DFT results

- VSi2 (P6222), N trapped at a vacancy of Si: RPBE on rescaled r2SCAN geometries (remark: not checked against measurements) log10 of the vacancies per host atom needed to trap half of the N (100 °C) -19.4, log10 of the vacancies per host atom needed to trap half of the N (400 °C) -11.1, log10 of the vacancies per host atom needed to trap half of the N (800 °C) -7.3
- WC (P-6m2), one N atom captured by the C monovacancy: PBEsol on rescaled r2SCAN geometries (remark: not checked against measurements) log10 of the vacancies per host atom needed to trap half of the N (100 °C) -103.7, log10 of the vacancies per host atom needed to trap half of the N (400 °C) -57.6, log10 of the vacancies per host atom needed to trap half of the N (800 °C) -36.3